Computed values

At the r²SCAN with HSE06 band edges level, P on O's site in cubic Sc2O3 in Ia-3 (in the growth that favours it most, with chemical potentials relative to the elements of 0 eV for P and -4.17 eV for O) (remark: an unsure finite-size correction; not checked against measurements) shows a ΔEf(q = +7) with the Fermi energy at the VBM of -11.73 eV and a ΔEf(q = +6) with the Fermi energy at the VBM of -9.70 eV. At the r²SCAN+rVV10 with HSE06 band edges level, tin substituting for selenium (Sn_Se) in cristobalite-like germanium(IV) selenide in I-42d (best-case growth conditions for incorporation, μ_Sn = -0.54 eV and μ_Se = -0.42 eV with the elemental standard states as zero) (remark: not converged with the cell's size; an unsure finite-size correction; not checked against measurements) shows a ΔEf(q = +4) with the Fermi energy at the VBM of 0.41 eV and a ΔEf(q = +3) with the Fermi energy at the VBM of 0.54 eV. According to r²SCAN with HSE06 band edges + a hydrogenic model with r²SCAN's band mass, Er on Zn's site in zinc-blende ZnS in F-43m (in the growth that favours it most, with chemical potentials relative to the elements of -2.94 eV for Er and 0 eV for Zn) (remark: the guest's 4f shell is frozen; not checked against measurements) has a ΔEf(q = 0) with the Fermi energy at the VBM of 2.78 eV. According to r²SCAN with HSE06 band edges, tungsten substituting for gallium (W_Ga) in luzonite Ga3AlAs4 in P-43m (ordered alloy, under the most favorable growth conditions for the defect, Δμ_W = 0 eV and Δμ_Ga = -0.75 eV relative to the elemental phases) (remark: the defect may not keep this charge in a larger cell; not checked against measurements) has a ΔEf(q = -2) with the Fermi energy at the VBM of 6.57 eV. According to r²SCAN+rVV10 with HSE06 band edges, silicon substituting for selenium (Si_Se) in Ge4Se3S in P-1 (ordered alloy, 2i site, 3 Ge neighbors at 2.57 Å on average, most favorable growth conditions for the defect, Δμ_Si = -1.06 eV, Δμ_Se = -0.48 eV relative to the elements) (remark: not checked against measurements) has a ΔEf(q = +4) with the Fermi energy at the VBM of 2.67 eV, a ΔEf(q = +3) with the Fermi energy at the VBM of 2.77 eV, a ΔEf(q = +2) with the Fermi energy at the VBM of 2.77 eV, a ΔEf(q = +1) with the Fermi energy at the VBM of 3.38 eV, a ΔEf(q = 0) with the Fermi energy at the VBM of 3.21 eV and a ΔEf(q = -1) with the Fermi energy at the VBM of 3.74 eV. According to r²SCAN with HSE06 band edges, erbium substituting for zirconium (Er_Zr) in m-zirconium(IV) oxide (best-case growth conditions for incorporation, μ_Er = -8.09 eV and μ_Zr = -9.04 eV with the elemental standard states as zero) (remark: the guest's 4f shell is frozen; not checked against measurements) has a ΔEf(q = +1) with the Fermi energy at the VBM of 1.02 eV. According to HSE, chlorine at an interstitial site (Cl_i) in Al7BN8 in Cm (ordered compound, μi set to the pure elements) (remark: a lower state may be missing; not checked against measurements) has a ΔEf(q = -3) with the Fermi energy at the VBM of 16.10 eV. According to r²SCAN+rVV10 with HSE06 band edges, zirconium substituting for lead (Zr_Pb) in B1 lead monoselenide (best-case growth conditions for incorporation, μ_Zr = -2.05 eV and μ_Pb = 0 eV with the elemental standard states as zero) (remark: not checked against measurements) has a ΔEf(q = +2) with the Fermi energy at the VBM of -1.01 eV and a formation energy for EF in the middle of the band gap of -0.29 eV. According to r²SCAN+rVV10 with HSE06 band edges, magnesium substituting for gallium (Mg_Ga) in gallium aluminum antimonide GaAlSb2 in P-4m2 (ordered alloy, under the most favorable growth conditions for the defect, Δμ_Mg = -0.82 eV and Δμ_Ga = -0.41 eV relative to the elemental phases) (remark: not checked against measurements) has a ΔEf(q = -1) with the Fermi energy at the VBM of 0.94 eV and a formation energy for EF in the middle of the band gap of 0.39 eV. According to HSE, phosphorus substituting for oxygen (P_O) in ferroelectric strontium bismuth tantalum oxide (Wyckoff position 8b, coordinated by 1 Ta at an average distance of 1.89 Å, chemical potentials referenced to the elemental phases (Δμi = 0)) (remark: not checked against measurements) has a ΔEf(q = -1) with the Fermi energy at the VBM of 7.94 eV. At the r²SCAN with HSE06 band edges level, yttrium substituting for aluminum (Y_Al) in gallium aluminum phosphide GaAl3P4 in P-43m (ordered alloy, under the most favorable growth conditions for the defect, Δμ_Y = -3.71 eV and Δμ_Al = -1.45 eV relative to the elemental phases) (remark: not checked against measurements) shows a ΔEf(q = 0) with the Fermi energy at the VBM of 2.35 eV and a formation energy for EF in the middle of the band gap of 2.35 eV. At the r²SCAN with HSE06 band edges level, niobium substituting for gallium (Nb_Ga) in gallium aluminum nitride GaAl7N8 in Cm (ordered alloy, under the most favorable growth conditions for the defect, Δμ_Nb = -1.36 eV and Δμ_Ga = -0.01 eV relative to the elemental phases) (remark: an unsure finite-size correction; not checked against measurements) shows a ΔEf(q = -3) with the Fermi energy at the VBM of 19.93 eV. According to r²SCAN with HSE06 band edges, Cr on Y's site in YAG (Y3Al5O12) in Ia-3d (in the growth that favours it most, with chemical potentials relative to the elements of 0 eV for Cr and -3.94 eV for Y) (remark: not checked against measurements) has a ΔEf(q = +2) with the Fermi energy at the VBM of -0.55 eV, a ΔEf(q = +1) with the Fermi energy at the VBM of 0.01 eV, a ΔEf(q = 0) with the Fermi energy at the VBM of 1.72 eV, a ΔEf(q = -1) with the Fermi energy at the VBM of 5.98 eV, a ΔEf(q = -2) with the Fermi energy at the VBM of 12.33 eV and a formation energy for EF in the middle of the band gap of 1.72 eV. At the r²SCAN with HSE06 band edges + a polaron self-interaction correction level, sodium substituting for aluminum (Na_Al) in indium aluminum phosphide InAlP2 in P-4m2 (best-case growth conditions for incorporation, μ_Na = -0.73 eV and μ_Al = -1.21 eV with the elemental standard states as zero) (remark: not checked against measurements) shows a ΔEf(q = -1) with the Fermi energy at the VBM of 3.36 eV. At the r²SCAN with HSE06 band edges level, Ag on Zr's site in HfZrO4 in P-1 (an ordered alloy, in the growth that favours it most, with chemical potentials relative to the elements of 0 eV for Ag and -9.04 eV for Zr) (remark: not checked against measurements) shows a ΔEf(q = +1) with the Fermi energy at the VBM of 3.01 eV, a ΔEf(q = 0) with the Fermi energy at the VBM of 4.25 eV, a ΔEf(q = -1) with the Fermi energy at the VBM of 5.36 eV, a ΔEf(q = -2) with the Fermi energy at the VBM of 7.60 eV, a ΔEf(q = -3) with the Fermi energy at the VBM of 10.61 eV and a formation energy for EF in the middle of the band gap of 2.22 eV. At the r²SCAN+rVV10 with HSE06 band edges level, arsenic at an interstitial site (As_i) in gamma-indium(II) selenide (under the most favourable growth conditions for the dopant, Δμ_As = -0.14 eV relative to the elemental phase) (remark: a lower state may be missing; an unsure finite-size correction; not checked against measurements) shows a ΔEf(q = +3) with the Fermi energy at the VBM of 2.39 eV.